Simulation summary

Crystal; System; Method; Remark; ¹⁷O quadrupolar coupling constant C_Q [MHz]
low-density amorphous InGaZnO4 (4.75 g/cm³); O atom (bonded to 1 In, 1 Ga and 1 Zn at 1.80 to 2.11 Å), undefected host, quenched structure no. 8; LAK on r2SCAN geometries; "such values missed their lab check; a learned potential made the glass"; 3.88